{"formula": "centrosymmetric orthorhombic (Pbcn) Hf0.5Zr0.5O2 with Y dopants on 6.25% and W dopants on 3.12% of the metal sites", "case": "stress-free, Zr15Hf14Y2WO64 SQS supercell, one configuration", "xc": "r²SCAN+rVV10", "W effective coordination number": 5.6, "average bond distance of W to its bonded neighbors [Å]": 1.912, "O effective coordination number": 2.8, "average bond distance of O to its bonded neighbors [Å]": 2.081}